{"compound": "amorphous GeSe", "system": "reaction Ge-Ge + NH3 → Ge-NH2 + H-Ge of one molecule with one Ge-Ge bond, at one 2.5 Å bond picked for a low transition state and for a low product, with the attacked Ge bonded to 3 Se and 1 Ge, and the leaving Ge to 4 Ge at angles of 82°, 107° and 112° to the bond, at the transition state", "method": "r²SCAN+rVV10", "remark": "a learned potential made the glass", "ν_imag (rest of the glass frozen) [1/cm]": 653, "Ge–Ge distance between the attacked center and the leaving atom [Å]": 3.65, "distance between the attacked Ge and the N of the molecule [Å]": 1.84, "d(N_molecule–H_transferred) [Å]": 1.53, "distance of the transferred hydrogen atom from the leaving germanium atom [Å]": 1.64}
{"compound": "ordinary-density a-SiO2 constructed with a bond-switching algorithm", "system": "reaction Si-O + HBr → Si-Br + H-O of one molecule with one Si-O bond, transition state for attack on a representative 1.6 Å Si–O bond, attacked Si coordinated by 4 O, leaving O by 2 Si at 147° to that bond", "method": "r²SCAN+rVV10", "remark": "the glass is a bond-switching model; the highest of 3 saddles; the attacked bond doesn't fully break; a higher saddle may lie on the way", "ν_imag (rest of the glass frozen) [1/cm]": 592, "r(Si_attacked–O_leaving) [Å]": 1.72, "distance between the attacked Si and the Br of the molecule [Å]": 3.54, "d(Br_molecule–H_transferred) [Å]": 2.55, "distance of the transferred hydrogen atom from the leaving oxygen atom [Å]": 1.00}